Simulation summary

hybrid DFT (HSE06) run on trigonal CrTa2Hf3N6 [P3m1, #156] finished: calculated band gap = 0.00 eV
LAK run on TiAgNiGa [F-43m] finished: formation energy = -0.09 eV per atom
r2SCAN+D3(BJ) run on TaW3Se6Te2 [P-6m2] finished: volume = 21.9 Å³ per atom
SCAN run on cubic HgSrKSb [P-43m, #215] finished: volume = 33.6 Å³ per atom
revM06 run on SrAg2SnS3Se [P1] finished: calculated band gap = 2.60 eV
MS2 run on orthorhombic Al5As4Sb [Imm2, #44] finished: calculated band gap = 1.24 eV
DFT (PBEsol) run on tetragonal Pd5YInAsP [P4mm, #99] finished: volume = 16.4 Å³ per atom
DFT (r2SCAN) run on monoclinic Hg2Zn3MgS2Se4 [Cm, #8] finished: mean distance from the Hg site to its 4 nearest neighbours = 2.640 Å
GLLB-SC run on Ga3AlN4 [P3m1], +1.6% uniaxial strain along [0001], other dimensions held finished: electron effective mass = 0.22 electron masses
optB88-vdW run on tetragonal In4C2SSe [I-4, #82] finished: hole mass (harmonic mean over directions) = 0.087 m_e
DFT (LDA) run on NaCl-type HgSe, at 1.5 GPa finished: calculated band gap = 0.00 eV; vs experimental value: HgSe (F-43m) at ambient pressure: band gap 0.0 eV (zero-gap material)
hybrid DFT (HSE06) run on triclinic Pd4Ni4PtFeMn2 [P1, #1] finished: calculated band gap = 0.00 eV
DFT (PBEsol) run on CoAgAu5 [R3m] finished: magnetic moment = 0.26 μB per atom
MACE-MPA-0 (machine-learned potential) run on cubic Al2Ti6C [Fm-3m, #225] finished: formation energy = -0.46 eV per atom
SevenNet-l3i5 (machine-learned potential) run on tetragonal Al2Sr4C [I41/amd, #141] finished: elastic constant C44 = 23.73 GPa, Poisson's ratio (Hill average) = 0.240, longitudinal speed of sound in a polycrystal = 4.381 km/s, transverse speed of sound in a polycrystal = 2.562 km/s, elastic Debye temperature = 270.1 K
PET-OMat-S (machine-learned potential) run on hexagonal ZrHf3C2S2 [P-6m2, #187], P-6m2 chemical order, 20% hetero-pairs finished: transverse speed of sound in a polycrystal = 3.502 km/s, elastic Debye temperature = 465.8 K